Task: estimate the r2SCAN+rVV10 shifted to the HSE06 gap result for K2PuS3 in C2/m, No. 12.
Answer: 589 nm index of refraction with vibration direction nearly normal to (001) 2.24, refractive index along the b axis at 589 nm 2.85 and n(589 nm) at 10° from the a axis 2.81

Q: What does r2SCAN shifted to the HSE06 gap give for Sr2AcGaO5 in I4/mcm, No. 140?
A: The refractive index at 589 nm (E ⊥ c) is 1.95 and the refractive index n_c at 589 nm is 1.96.